{"formula": "orthorhombic Pca2_1 HfO2 with Gd and Si on 12.5% and 6.25% of the cation sites and compensating V_O on 3.12% of the O sites", "case": "stress-free, one quasi-random Hf26Gd4Si2O62 cell, single domain, axis 1 the long one and 3 along the polarization as counted from fluorite", "xc": "PBEsol", "remark": "not checked against measurements; the polar phase is strongly distorted", "piezoelectric constant e31 [C/m²]": -7.89, "piezoelectric constant e32 [C/m²]": -6.00, "piezoelectric constant e15 [C/m²]": 0.00, "piezoelectric constant e24 [C/m²]": 0.47}
{"formula": "polar orthorhombic (Pca21) Hf0.5Zr0.5O2 with Ge on 6.25% of the cation sites", "case": "(001) film at -3% biaxial strain, one quasi-random Hf15Zr15Ge2O64 cell, single domain, axis 1 the long one and 3 along the polarization as counted from fluorite", "xc": "r2SCAN", "remark": "not checked against measurements", "piezoelectric constant e31 [C/m²]": -0.91, "piezoelectric constant e32 [C/m²]": -1.67, "piezoelectric constant e15 [C/m²]": -0.05, "piezoelectric constant e24 [C/m²]": 0.75}
{"formula": "polar orthorhombic (Pca21) ZrO2 with Ba on 3.12% of the cation sites and compensating vacancies on 1.56% of the O sites", "case": "(001) film at -3% biaxial strain, one quasi-random Zr31BaO63 cell, single domain, axis 1 the long one and 3 along the polarization as counted from fluorite", "xc": "PBEsol", "remark": "not checked against measurements", "piezoelectric constant e31 [C/m²]": -0.56, "piezoelectric constant e32 [C/m²]": -2.20, "piezoelectric constant e15 [C/m²]": 0.00, "piezoelectric constant e24 [C/m²]": 0.85}
{"formula": "polar o-Hf0.5Zr0.5O2 with 6.25% of the cations replaced by Ce", "case": "(001) film at -3% biaxial strain, one quasi-random Hf15Zr15Ce2O64 cell, single domain, axis 1 the long one and 3 along the polarization as counted from fluorite", "xc": "r2SCAN", "remark": "not checked against measurements", "piezoelectric constant e31 [C/m²]": -0.67, "piezoelectric constant e32 [C/m²]": -1.75, "piezoelectric constant e15 [C/m²]": 0.05, "piezoelectric constant e24 [C/m²]": 0.88}
{"formula": "orthorhombic Pca2_1 ZrO2 with La and Ti on 12.5% and 6.25% of the cation sites and compensating V_O on 3.12% of the O sites", "case": "stress-free, one quasi-random Zr26La4Ti2O62 cell, single domain, axis 1 the long one and 3 along the polarization as counted from fluorite", "xc": "r²SCAN+rVV10", "remark": "not checked against measurements; the polar phase is strongly distorted", "piezoelectric constant e31 [C/m²]": 1.78, "piezoelectric constant e32 [C/m²]": -0.67, "piezoelectric constant e15 [C/m²]": 0.50, "piezoelectric constant e24 [C/m²]": 1.42}
{"formula": "calcium- and silicon-codoped wurtzite AlN, with 16.7% and 16.7% of cation sites occupied, respectively", "case": "stress-free, one quasi-random Al32Ca8Si8N48 cell, single domain", "xc": "HSE06", "remark": "not checked against measurements", "piezoelectric constant e31 [C/m²]": -0.63, "piezoelectric constant e15 [C/m²]": -0.36, "piezoelectric constant e31,f of a clamped film [C/m²]": -0.90}
{"formula": "wurtzite AlN with Sc on 45.8% of the cation sites", "case": "stress-free, one quasi-random Al26Sc22N48 cell, single domain", "xc": "HSE06", "piezoelectric constant e31 [C/m²]": -0.82, "piezoelectric constant e15 [C/m²]": -0.16, "piezoelectric constant e31,f of a clamped film [C/m²]": -4.09}
{"formula": "orthorhombic Pca2_1 Hf0.5Zr0.5O2 with Al and Si on 12.5% and 6.25% of the cation sites and compensating V_O on 3.12% of the O sites", "case": "stress-free, one quasi-random Hf13Zr13Al4Si2O62 cell, single domain, axis 1 the long one and 3 along the polarization as counted from fluorite", "xc": "LDA", "remark": "not checked against measurements", "piezoelectric constant e31 [C/m²]": -0.59, "piezoelectric constant e32 [C/m²]": -1.08, "piezoelectric constant e15 [C/m²]": 0.13, "piezoelectric constant e24 [C/m²]": 1.21}
{"formula": "Pca21-phase Hf0.5Zr0.5O2 with silicon on 6.25% of its cation sites and charge-uncompensated vacancies on 3.12% of its O sites", "case": "stress-free, one quasi-random Hf15Zr15Si2O62 cell, single domain, axis 1 the long one and 3 along the polarization as counted from fluorite", "xc": "r2SCAN", "remark": "not checked against measurements; the polar phase is strongly distorted", "piezoelectric constant e31 [C/m²]": -1.90, "piezoelectric constant e32 [C/m²]": -1.25, "piezoelectric constant e15 [C/m²]": -0.28, "piezoelectric constant e24 [C/m²]": 0.64}
{"formula": "polar orthorhombic ZrO2 (space group 29) with cation-site In at 6.25% and compensating O vacancies on 1.56% of the O sublattice", "case": "(001) film at -2% biaxial strain, one quasi-random Zr30In2O63 cell, single domain, axis 1 the long one and 3 along the polarization as counted from fluorite", "xc": "r²SCAN+rVV10", "remark": "not checked against measurements", "piezoelectric constant e31 [C/m²]": -0.68, "piezoelectric constant e32 [C/m²]": -1.72, "piezoelectric constant e15 [C/m²]": 0.03, "piezoelectric constant e24 [C/m²]": 0.82}
{"formula": "orthorhombic Pca2_1 Hf0.5Zr0.5O2 with Y and Sc on 6.25% and 6.25% of the cation sites and compensating V_O on 3.12% of the O sites", "case": "stress-free, one quasi-random Hf14Zr14Y2Sc2O62 cell, single domain, axis 1 the long one and 3 along the polarization as counted from fluorite", "xc": "PBEsol", "remark": "not checked against measurements; the polar phase is strongly distorted", "piezoelectric constant e31 [C/m²]": 4.02, "piezoelectric constant e32 [C/m²]": -0.50, "piezoelectric constant e15 [C/m²]": 0.31, "piezoelectric constant e24 [C/m²]": 1.50}
{"formula": "wurtzite AlN with Mg on 16.7% of the cation sites and Ti on 16.7% of the cation sites", "case": "(0001) film at +3% biaxial strain, one quasi-random Al32Mg8Ti8N48 cell, single domain", "xc": "LDA", "remark": "not checked against measurements", "piezoelectric constant e31 [C/m²]": -0.60, "piezoelectric constant e15 [C/m²]": -0.09, "piezoelectric constant e31,f of a clamped film [C/m²]": -4.56}
{"formula": "Zn0.67Mg0.33O (wurtzite), Sn content 4.17% of cation sites, compensating cation vacancies 4.17% of cation sites", "case": "stress-free, one quasi-random Zn28Mg16Sn2O48 cell, single domain", "xc": "r2SCAN", "remark": "not checked against measurements", "piezoelectric constant e31 [C/m²]": -0.48, "piezoelectric constant e15 [C/m²]": -0.37, "piezoelectric constant e31,f of a clamped film [C/m²]": -2.39}
{"formula": "polar orthorhombic ZrO2 (space group Pca2₁)", "case": "(101) film at +3% biaxial strain, single domain, axis 1 the long one and 3 along the polarization as counted from fluorite", "xc": "PBEsol", "remark": "not checked against measurements", "piezoelectric constant e31 [C/m²]": -4.13, "piezoelectric constant e32 [C/m²]": -2.87, "piezoelectric constant e15 [C/m²]": -0.38, "piezoelectric constant e24 [C/m²]": 0.88}
{"formula": "polar o-HfO2 with 37.5% of the cations replaced by Ce", "case": "stress-free, one quasi-random Hf20Ce12O64 cell, single domain, axis 1 the long one and 3 along the polarization as counted from fluorite", "xc": "r2SCAN", "remark": "not checked against measurements; the polar phase is strongly distorted", "piezoelectric constant e31 [C/m²]": 0.26, "piezoelectric constant e32 [C/m²]": 0.06, "piezoelectric constant e15 [C/m²]": -0.09, "piezoelectric constant e24 [C/m²]": 0.64}
{"formula": "Pca2₁ ZrO2 with 12.5% Ga on cation sites and 6.25% F on anion sites", "case": "stress-free, one quasi-random Zr28Ga4O60F4 cell, single domain, axis 1 the long one and 3 along the polarization as counted from fluorite", "xc": "LDA", "remark": "not checked against measurements", "piezoelectric constant e31 [C/m²]": -1.72, "piezoelectric constant e32 [C/m²]": -2.70, "piezoelectric constant e15 [C/m²]": -0.08, "piezoelectric constant e24 [C/m²]": 0.97}